Mo (molybdenum) (space group Im-3m) ([100] tensile test under a steady hydrostatic tensile preload of 2 GPa, otherwise free to deform, stress and strain zeroed after preloading) was studied in r2SCAN, where its interatomic distance for the most elongated Mo–Mo neighbor pair under 0% tensile strain equals 3.159 Å, its interatomic distance for the most elongated Mo–Mo neighbor pair under 1% tensile strain equals 3.191 Å, its interatomic distance for the most elongated Mo–Mo neighbor pair under 2.5% tensile strain equals 3.238 Å, its interatomic distance for the most elongated Mo–Mo neighbor pair under 5% tensile strain equals 3.317 Å, its interatomic distance for the most elongated Mo–Mo neighbor pair under 7.5% tensile strain equals 3.396 Å and its interatomic distance for the most elongated Mo–Mo neighbor pair under 10% tensile strain equals 3.475 Å.